Formula  Case  Theory  Remark  Result
freestanding (-111)-oriented monoclinic ZrO2 (P21/c) thin film with a thickness of 5 cation layers  adsorbate density 6 H2O/44 Å² on each face  one-shot HSE06 on r2SCAN+rVV10 orbitals and geometries  not checked against measurements; some molecules are loosely bound and turn easily; sensitive to the arrangement of H; the k-mesh can miss a band edge  χ (bulk CBM, two-surface average) 1.71 eV
a free-standing (011) film of 8 cation layers cut from polar orthorhombic (Pca21) Hf0.5Zr0.5O2  polar axis c, Hf and Zr in alternate planes, with 2 × (O replaced by 2 F) on each face per 37 Å² cell  r2SCAN+rVV10  not checked against measurements; the k-mesh can miss a band edge  EA (bulk band edge, positive polar face) 4.24 eV; E_vac − E_CBM(bulk) at the negative polar face 5.90 eV
free-standing (011) slab of polar orthorhombic (Pca21) HfO2 with 8 cation layers  bulk P ∥ c, 1×2 cell, 1 × [F⁻(ads) on the +P face, substitutional F_O on the −P face] per 74 Å² cell  one-shot HSE06 on r2SCAN+rVV10 orbitals and geometries  not checked against measurements; the k-mesh can miss a band edge  EA (bulk band edge, positive polar face) 1.77 eV; E_vac − E_CBM(bulk) at the negative polar face 2.15 eV
anatase TiO2 (001) (bulk I41/amd, free-standing slab, 6 cation layers)  double-sided adsorption, 6 HF per side per (2×2) cell of 57 Å²  r2SCAN+rVV10  not checked against measurements; some molecules are loosely bound and turn easily; sensitive to the arrangement of H; the k-mesh can miss a band edge  χ (bulk CBM, two-surface average) 5.32 eV
freestanding (01-12)-oriented α-Al2O3 (corundum structure, R-3c) film 10 cation layers thick  pristine surface, indexed using lattice parameters 4.8, 4.8 and 13.0 Å  one-shot HSE06 on r2SCAN+rVV10 orbitals and geometries  not checked against measurements; the k-mesh can miss a band edge  χ (bulk CBM, two-surface average) 0.01 eV